arsenic dangling bond with two Ga back-bond neighbors near the interface between Al2O3 and As-terminated GaAs(001), in the GaAs, 0.7 Å away from interface 1 with Al2O3, top (001) face, arsenic termination | r2SCAN meta-GGA (remark: one site in one model; shallow levels aren't counted) | stable charge with the Fermi level at the VBM of GaAs: 1 e | stable charge with the Fermi level at the CBM of GaAs: -1 e
near-interface Ga dangling bond with three As back-bonds at HfO2/GaAs(110), 0.9 Å below interface 1 on the GaAs side, top HfO2/GaAs(110) interface | HISS (remark: one site in one model; shallow levels aren't counted) | stable charge with the Fermi level at the VBM of GaAs: 1 e | stable charge with the Fermi level at the CBM of GaAs: -1 e